Computed values

At the PBE+D3(BJ) level, PbGeP2 (P3m1) shows a lowest zone-center optical phonon frequency (negative if imaginary) of 45.26 cm⁻¹.
According to PBE, wurtzite indium nitride ((11-20) biaxial strain, ε = -3.6%) has a lowest zone-center optical phonon frequency (negative if imaginary) of 80.18 cm⁻¹.
According to PBEsol, hcp indium has a lowest zone-center optical phonon frequency (negative if imaginary) of 34.57 cm⁻¹.
At the GFN1-xTB (tight binding) level, fluorite-type nickel disilicide (under uniaxial strain of +2.4% in the [001] direction, other dimensions fixed) shows a lowest zone-center optical phonon frequency (negative if imaginary) of 142.6 cm⁻¹.